Calculated properties

Crystal, Space group, System, Theory, Remark, Result
zinc-blende AlAs, F-43m, "C on As's site next to interstitial H, charge -2, atom: Al with 1 H at 1.79 Å, 1 C at 2.02 Å, 3 As at 2.53 to 2.74 Å and 1 Al at 2.79 Å, 1.8 Å from the defect", PBEsol ΔSCF on r2SCAN geometries, "such values missed their lab check, which had only other elements; one k-point can split like atoms by about 0.3 eV", binding-energy shift of the Al 2p photoemission peak from its position in the defect-free material -0.79 eV
wurtzite AlN, -, "S–Ca complex (S_{N}–Ca_{Al}), charge 0, atom: Al with 3 N at 1.85 to 1.87 Å and 1 S at 2.18 Å, 2.2 Å from the defect", r2SCAN ΔSCF, "such values missed their lab check, which had only other elements", binding-energy shift of the Al 2p photoemission peak from its position in the defect-free material 0.27 eV; initial-state Al 2p binding-energy shift with respect to the pristine crystal 0.36 eV; final-state term of the Al 2p CLS (referenced to the defect-free bulk) -0.09 eV